Computed values

Task: estimate the r2SCAN meta-GGA result for trigonal NaLi₂YSb₂ (P3̄m1, no. 164).
Answer: energy of formation -0.95 eV/atom

Task: estimate the PET-OMat-S (machine-learned potential) result for hexagonal Gd₂Ni₂GeSi (P6̄m2, no. 187).
Answer: energy of formation -0.75 eV/atom